{"compound": "beta-tin Si", "space_group": "I41/amd", "method": "rev-vdW-DF2", "average DOS within approximately ±0.2 eV of the Fermi level [states/eV per atom]": 0.354, "Fermi velocity averaged over the Fermi surface [10⁵ m/s]": 12.49}
{"compound": "SnGe₂O₆", "space_group": "C2", "system": "(001) in-plane biaxial strain of -1.2%", "method": "PBE", "electron effective mass [m₀]": 0.41}